DFT results

PtPd4Bi [C2/m, #12] by GGA-PBEsol -> DOS within ~0.2 eV of E_F 0.658 states/eV per atom, arithmetic mean of the Voigt and Reuss shear moduli 39.76 GPa, Hill-averaged Young's modulus 111.1 GPa, VRH Poisson's ratio 0.397, longitudinal wave velocity of the polycrystalline aggregate 4.042 km s⁻¹, transverse elastic wave velocity in the polycrystal 1.668 km s⁻¹